First-principles data

Q: What does HSE06 hybrid DFT give for Hf substituting for Hg (HfHg) in cinnabar-type HgSe (space group #154) (1 in 12)?
A: The computed widest band gap in the vicinity of the Fermi level is 0.568 eV and the computed E_gap (HOMO-LUMO) is 0.568 eV.
Measurements on undoped HgSe (F-43m) find a band gap of 0.0 eV (zero-gap material).

Task: estimate the BLYP result for YIrZn₄ (space group #216).
Answer: computed widest band gap in the vicinity of the Fermi level 0.710 eV and computed E_gap (HOMO-LUMO) 0.710 eV

Task: estimate the DFT-LDA result for Se substituting for Br (SeBr) (next to 2 Ca and 1 Mn) in a sheet of Ca₂MnBr₆ (1 in 18).
Answer: computed widest band gap in the vicinity of the Fermi level 1.165 eV and computed E_gap (HOMO-LUMO) 0.676 eV

Q: What does HSE06 hybrid DFT give for a neutral O vacancy (next to 1 Al and 1 V) in AlVO4 (space group Pnc2) (24-atom cell)?
A: The computed widest band gap in the vicinity of the Fermi level is 2.246 eV, the computed E_gap (HOMO-LUMO) is 2.246 eV, the total spin magnetic moment of the cell is 2 μ_B and the maximum local spin moment is 0.808 μ_B.